[r2SCAN] As2 K1 Pt2 [I4/mmm], spin polarization neglected: formation energy per atom = -0.44 eV/atom
[r2SCAN] As3 Co3 Mn2 Mo1 [Imm2]: theoretical density = 7.75 g/cc, decomposition energy (negative if stable) = 46 meV per atom, crystal binding energy relative to isolated atoms = 4.12 eV/atom, density of states at the Fermi level = 0.35 per eV per atom
[r2SCAN+rVV10] Ag2 As4 Ba1 [I4/mmm]: formation energy per atom = -0.27 eV/atom
[r2SCAN+rVV10] CuGaO3 [R-3]: cell volume per atom = 9.5 Å3/atom
[PBEsol] Hf2 N5 Sr1 Ta1 [Cm]: net magnetic moment μ = 0.00 Bohr magnetons per atom
[r2SCAN] CaCoN [P21/c] (remark: the magnetic order is undecided): maximum atomic magnetic moment μ_max = 0.94 Bohr magnetons, saturation magnetization = 0.00 T, absolute value of the spin polarization at E_F = 0.0 %, ferromagnetic stabilization energy relative to the lowest competing magnetic order = -2 meV per magnetic atom
[r2SCAN] Cs1 F5 Tl4 [I4/mmm]: formation energy per atom = -2.03 eV/atom
[r2SCAN] O4 Rb2 Sr1 [Ibam]: r2SCAN high-frequency relative permittivity = 2.53